BiScO3 (R3c, rhombohedral) | DFT (PBE) | E_f -2.4 eV per atom
Al2Sc3N5 (I4/mmm, tetragonal) | PET-MAD-S 1.6 (machine-learned potential) | E_f -1.8 eV per atom
Ga2Al2PAs3 (Pm, monoclinic) | vdW-DF-cx (remark: doubtful: it includes the strain energy of another functional's geometry) | E_f -0.4 eV per atom
NbTaN2 (P-6m2, hexagonal) | LAK (remark: doubtful: it includes the strain energy of another functional's geometry) | E_f -1.1 eV per atom
Ga2Cu2S3Se (C2, monoclinic) | PET-OMAD-S+D3(BJ) (machine-learned potential) | E_f -0.6 eV per atom
YRb2Te2F (Cmmm, orthorhombic) | DFT (PBEsol) | E_f -1.6 eV per atom
NbPI (P3m1, trigonal) | DFT-LDA | E_f -0.5 eV per atom
ZrBr4 (P2/c, monoclinic) | rev-vdW-DF2 | E_f -1.7 eV per atom; vs expt.: ZrBr4 (cubic, Pa-3): formation enthalpy -760.7 kJ/mol, or -1.577 eV/atom (298 K)
NiHfGeSi (Pm, monoclinic) | DFT (PBE) | E_f -0.3 eV per atom
TaNi6Ir2Si3 (Pm, monoclinic) | r2SCAN meta-GGA | E_f -0.5 eV per atom
Ga3As2Sb (I-4m2, tetragonal) | DFT (PBEsol) | E_f -0.2 eV per atom
ReW3O12 (Amm2, orthorhombic) | DFT (PBE) (remark: doubtful: it includes the strain energy of another functional's geometry) | E_f -2.0 eV per atom
SnBi2PbO6 (P4/mmm, tetragonal) | DFT-LDA (remark: doubtful: it includes the strain energy of another functional's geometry) | E_f -1.1 eV per atom
ZnFe3Rb4F12 (R-3m, rhombohedral) | PBE+U | E_f -2.8 eV per atom
Al6SbAs5 (P3m1, trigonal) | DFT (PBEsol) | E_f -0.4 eV per atom
Bi2TeSe (P3m1, trigonal) | optB88-vdW | E_f -0.3 eV per atom